Calculated properties

Formula	Space group	Functional	Remark	Result
ZrCr2N3	P-3m1	PET-OMat-S (machine-learned potential)	-	lowest zone-centre optic mode frequency (negative when imaginary) 128.0 cm⁻¹
V2TaNbO8	C2/m	MACE-MPA-0 (machine-learned potential)	-	lowest zone-centre optic mode frequency (negative when imaginary) -65.79 cm⁻¹
B19 TiAu	Pmma	LAK	-	net magnetization 0.57 Bohr magnetons per atom
AlB3N3P	Pmm2	PBE+D3(BJ)	doubtful	electron effective mass m* 0.57 m0